DFT results

CaGeN2 (P41212) was studied in r2SCAN, where its ΔH_f equals -0.77 eV per atom. Within r2SCAN+rVV10, Nd₂BiTe₄ (No. 74) is found to have a ΔH_f of -1.18 eV per atom. NaCaTiTaO₆ (No. 2) was studied in r2SCAN, where its ΔH_f equals -3.16 eV per atom. BaPdP₂O₇ (No. 15) was studied in r2SCAN+rVV10, where its ΔH_f equals -2.35 eV per atom. Ti₂Pt₂AlSb (No. 122) was studied in PBEsol, where its ΔH_f equals -0.88 eV per atom. Within PBEsol, Zr₃Cu₂AlN (No. 227) is found to have a ΔH_f of -0.85 eV per atom. Within r2SCAN+rVV10, Y₃Te₄ (No. 221) is found to have a ΔH_f of -1.58 eV per atom. CaSn₃S₄ (No. 166) was studied in r2SCAN, where its ΔH_f equals -0.89 eV per atom.